With r2SCAN, we obtain for Nb4 S6 Te2 Ti1 [P6$_3$/mmc] a theoretical E$_{gap}$ of 0.00 eV.
With revTPSS, we obtain for Pt3 Sc2 Si2 [Pbam] a calculated density of 10.98 g/cm^3 and a DOS(E$_F$) of 0.17 per eV per atom.
Calculations on Cl1 F3 Tc1 [P6$_3$/m] with r2SCAN+rVV10 yield a cell volume per atom of 16.9 A^3/atom.
With HSE06, we obtain for Mg1 Mn3 O4 [P$\bar{4}$3m] a maximum local moment m$_{max}$ of 4.02 Bohr magnetons, a saturation magnetisation μ_0M_s of 0.00 T and an energy advantage of parallel spin alignment over the best alternative arrangement of -160 meV per magnetic atom.
Calculations on Ge5 Mn3 Zn2 [Cmcm] with r2SCAN yield a net magnetization of 0.00 μ_B/atom.
Calculations on In1 Pt2 Sc1 Te5 [P$\bar{3}$m1] with r2SCAN+rVV10 yield an enthalpy of formation of -0.70 eV per atom.
With r2SCAN, we obtain for Pt2SiAs [P21/m] a cell volume per atom of 17.1 A^3/atom.
With HSE06, we obtain for Cs1 Fe1 O4 Si1 [Pmc2$_1$] a net magnetization of 0.00 μ_B/atom.
Calculations on CoNiIr3In2 [P-1] with r2SCAN (remark: the magnetic order is undecided) yield a maximum local moment m$_{max}$ of 2.14 Bohr magnetons, a saturation magnetisation μ_0M_s of 0.00 T, a Fermi-level spin polarization magnitude of 0.00 % and an energy advantage of parallel spin alignment over the best alternative arrangement of -1 meV per magnetic atom.
Calculations on In2W2O5 [Immm] with r2SCAN yield a net magnetization of 0.00 μ_B/atom.
Calculations on Ga2 Mo4 O9 [P$\bar{3}$] with r2SCAN+U yield a net magnetization of 0.00 μ_B/atom.
With r2SCAN, we obtain for Nb3 O5 [P$\bar{1}$] (non-spin-polarized) a cell volume per atom of 13.1 A^3/atom.
With r2SCAN, we obtain for Co1 Pd2 Te2 [P321] (non-spin-polarized) an enthalpy of formation of -0.17 eV per atom.
With r2SCAN+U+rVV10, we obtain for O28 Pb9 Ti5 [P$\bar{1}$] an enthalpy of formation of -1.84 eV per atom.
With r2SCAN, we obtain for Cu3 O4 V1 [I$\bar{4}$2m] an electronic contribution to the dielectric constant from r2SCAN of 10.21.
With r2SCAN, we obtain for CuPt2ScO6 [P-1] a calculated density of 8.75 g/cm^3, an energy relative to competing phases of 133 meV per atom, an atomization energy per atom of 4.99 eV per atom and a DOS(E$_F$) of 0.14 per eV per atom.